First-principles data

## gas-phase reaction Zn(iPr)2 + HF → Zn(iPr)F + C3H8
transition-state theory on CCSD(T)//PBE0-D3(BJ) results
remark: not checked against measurements; the barrier from the reactants' complex may be much higher
common logarithm of the pseudo-unimolecular rate constant in s⁻¹ at 200 °C with the co-reactant at 100 Pa: -1.1
common logarithm of the pseudo-unimolecular rate constant in s⁻¹ at 300 °C with the co-reactant at 100 Pa: -0.4
common logarithm of the pseudo-unimolecular rate constant in s⁻¹ at 400 °C with the co-reactant at 100 Pa: 0.1

## nitrogen incorporated in place of oxygen in a low-density amorphous InGaZnO$_{4}$ network (mass density 4.75 g/cm³), at an O site originally bonded to Ga at 1.83 Å, In at 2.10 Å, In at 2.21 Å
DD-PBE0 results
remark: a learned potential made the glass; not checked against measurements, and a related check on crystals missed; one site in one model
ΔE$_{rxn}$ of O vacancy filling (½N$_{2}$ reference, charge 0 → -1, E$_{F}$ = E$_{C}$, negative when favored): 0.16 eV
ΔE$_{rxn}$ of O vacancy filling (½N$_{2}$ reference, charge +2 → -1, E$_{F}$ = E$_{C}$, negative when favored): -2.51 eV

## AsH$_{3}$/H/Si$_{0.5}$Ge$_{0.5}$(100)-(2×1) with 1 ML H, i.e. one H per surface dimer atom, coverage 0.82 per nm², intact
r2SCAN+rVV10 results
remark: one random arrangement of the alloy
d$_{min}$(As_ads···H_surf), nonbonded: 2.97 angstrom
largest As-H bond length change, adsorbed minus free molecule: 0.004 angstrom

## tetragonal Ta$_{5}$Si$_{3}$
optB88-vdW//rev-vdW-DF2 results
remark: not checked against measurements
Gibbs free energy of formation at 200 °C (harmonic approximation): -0.491 eV/atom
Gibbs free energy of formation at 300 °C (harmonic approximation): -0.486 eV/atom
Gibbs free energy of formation at 400 °C (harmonic approximation): -0.481 eV/atom

## reaction Cu(Cp)* → Cu* + (Cp)* on Al-terminated θ-CuAl2(001)
harmonic transition-state theory on optB88-vdW//rev-vdW-DF2 results
remark: the same calculation in rev-vdW-DF2 missed its lab check on barriers; the surface itself rearranges; the saddle has no imaginary mode on a rigid slab
log10(k$_{rev}$/s⁻¹) at 300 °C, per site at unit coverages: 9.4

## gas-phase dissociative electron attachment e⁻ + GeH3(OtBu) → GeH2(OtBu) + H⁻
r2SCAN-D4//ωB97X-D3(BJ) results
remark: not checked against measurements
reaction threshold energy from thermochemistry at 0 K: 2.67 eV

## pristine cobalt (0001) substrate, Mo atom (in ClMoO2; bonded to 2 O and Cl, and to 2 Co of the surface) of reacted MoO2Cl2 (split into ClMoO2 (on Co) and Cl (on Co)), coverage 1.19 per nm²
r2SCAN on r2SCAN+rVV10 geometries results
remark: other products may be lower
net Bader charge of the molybdenum atom in the ground state: 1.79 e
QTAIM charge of Mo in the presence of the core hole, including the hole's charge: 1.36 e
ground-state local spin moment of Mo: -0.22 μ_B
local spin moment of Mo in the presence of the core hole: 0.51 μ_B
adsorbate Bader electron gain in the core-hole state (overstates charge transfer): 1.20

## gas-phase dissociative electron attachment e⁻ + SnH3(vinyl) → SnH2(vinyl)⁻ + H
ωB97M-V//ωB97X-D3(BJ) results
remark: not checked against measurements
reaction threshold energy from thermochemistry at 0 K: 1.32 eV

## gas-phase dissociation InMe(NH3) → InMe + NH3
CCSD(T)//ωB97X-D3(BJ) results
remark: not checked against measurements
D_0: 0.31 eV

## EI fragmentation SiH$_{2}$(CF$_{3}$) + e⁻ → [CF$_{3}$]⁺ + SiH$_{2}$ + 2e⁻ (gas phase)
PBE0-D3(BJ)//ωB97X-D3(BJ) results
remark: not checked against measurements
reaction threshold energy from thermochemistry at 0 K: 11.77 eV

## gas-phase dissociative ionization e⁻ + AlMe2(NMe3) → AlMe2 + NMe3⁺ + 2 e⁻
B2GP-PLYP-D3(BJ)//ωB97X-D3(BJ) results
remark: not checked against measurements
reaction threshold energy from thermochemistry at 0 K: 8.71 eV

## atomic O adsorbate on the Cu(111) slab, the most weakly bound atom of an adsorbed layer of 15.8 O atoms/nm² (8 per cell), with the others left on the surface, most stable site
rev-vdW-DF2 results
remark: magnetic, but relaxed without spin; metastable, as a structure with a displaced host atom lies over 1 eV lower
maximum displacement d$_{max}$ of any host atom in response to all O in the supercell: 0.12 angstrom
host-lattice strain energy per cell due to all O atoms: 0.17 eV